Computed values

1. Fe3Co2Pt3Ni4 in Pm, No. 6, Cu-for-Ni substitution (Cu_Ni) (next to 4 Fe, 5 Ni and 3 Pt), 1 in 8: HSE12 density of states within about 0.4 eV of the Fermi energy 0.231 states/eV per atom, spin polarisation near the Fermi level -25.47 %, net magnetic moment of the simulation cell (spin only) 36.18 Bohr magnetons, maximum local spin moment 3.574 Bohr magnetons
2. Ti8Si2C3N3 in P-3m1, No. 164, Zr-for-Ti substitution (Zr_Ti) (next to 6 N), 12.5% Zr: r2SCAN-L density of states within about 0.4 eV of the Fermi energy 0.331 states/eV per atom
3. In3SbTe2 in P-3m1, No. 164: r2SCAN density of states within about 0.4 eV of the Fermi energy 0.311 states/eV per atom
4. NbCoAl5 in P4/mmm, No. 123, neutral Al vacancy (V_Al) (12-fold site), 28-atom cell: r2SCAN density of states within about 0.4 eV of the Fermi energy 0.377 states/eV per atom
5. Y3Mn2Ni7 in C2/m, No. 12, Re-for-Mn substitution (Re_Mn), 1 in 6: SOGGA11 density of states within about 0.4 eV of the Fermi energy 0.981 states/eV per atom, spin polarisation near the Fermi level -7.84 %, net magnetic moment of the simulation cell (spin only) 13.6 Bohr magnetons, maximum local spin moment 2.481 Bohr magnetons
6. ordered PtS0.5Se0.75Te0.75 in P1, No. 1, neutral antisite Te on the Pt sublattice (Te_Pt) (next to 2 S and 4 Te), 24-atom cell: LDA density of states within about 0.4 eV of the Fermi energy 0.321 states/eV per atom
7. TiRuSi in Pnma, No. 62, neutral Li interstitial (Li_i), 24-atom cell: rSCAN (remark: doubtful: the average over energy may be far from the value at the Fermi level itself, and can even change the other way) density of states within about 0.4 eV of the Fermi energy 0.443 states/eV per atom
8. Ti3CoRu2Si3 in Amm2, No. 38: HSE06 (remark: doubtful: the average over energy may be far from the value at the Fermi level itself, and can even change the other way) density of states within about 0.4 eV of the Fermi energy 0.362 states/eV per atom
9. NbPt6Ga in P4/mmm, No. 123, neutral Ga vacancy (V_Ga), 32-atom cell: MS-B86bl density of states within about 0.4 eV of the Fermi energy 0.474 states/eV per atom
10. Pb3Sn2HgTe6 in Pm, No. 6, Sb-for-Te substitution (Sb_Te) (next to 5 Pb and 1 Sn), 1 in 12: PBEsol density of states within about 0.4 eV of the Fermi energy 0.356 states/eV per atom
11. ordered Ge0.125Si0.875 in R-3m, No. 166, Sb-for-Ge substitution (Sb_Ge), under +0.8% of biaxial strain in the (0001) plane ({111} on the underlying cubic axes), 1 in 4: revTPSS density of states within about 0.4 eV of the Fermi energy 0.443 states/eV per atom
12. rhombohedral Sb in R-3m: HSE06 density of states within about 0.4 eV of the Fermi energy 0.099 states/eV per atom